DFT results

Crystal & Space group & System & Theory & Remark & Result \\
\hline
Si$_{4}$Ge$_{2}$As$_{3}$P$_{3}$ & - & nanosheet & PET-OMAD-S (machine-learned potential) & - & ΔE$_{mix}$ vs. isostructural 2D Ge$_{2}$AsP and 2D Si$_{2}$AsP 9.684 meV/atom \\
HfSnO$_{4}$ & P2$_{1}$/m & neutral Hf-site vacancy, 24-atom supercell & LDA & - & average outward displacement of the defect's nearest neighbors 0.154 Å; maximum change in position of a host atom 0.262 Å \\
cubic K2SiF6 & Fm-3m & (110) surface, 5.7 Å film & PBEsol & - & E$_{surf}$ 0.17 J/m2 \\
LiCa & P4/mmm & - & AM05 & doubtful: the cell and its end members may not have kept one structure & mixing energy relative to Ca and Li in the Fm$\bar{3}$m structure 10.96 meV/atom \\
ZrVTe$_{8}$ & P422 & - & PBE & - & density of states within about 0.4 eV of the Fermi energy 0.342 states/eV per atom; spin polarisation of the electronic states near the Fermi level 10.95 %; maximum spin magnetic moment on a single atom 1.068 Bohr magnetons \\
ordered Ge$_{1.5}$Si$_{1.5}$N$_{4}$ & P$\bar{6}$ & neutral Si-site vacancy, 28-atom supercell & rSCAN & - & maximum spin magnetic moment on a single atom 0.732 Bohr magnetons \\
ordered Sn$_{0.5}$Ge$_{0.5}$O$_{2}$ & Cmmm & - & SevenNet-l3i5+D3(BJ) (machine-learned potential) & - & bulk modulus 202 GPa \\
GaTeCl & - & nanosheet & r2SCAN & - & electron affinity (EA) 4.15 eV \\